DFT results

Compound  Symmetry  Method  Zr–neighbour distance averaged over the 16 closest atoms [angstrom]
ordered Co2Hf0.5Zr0.5Si2  #65  DFT (PBEsol)  2.942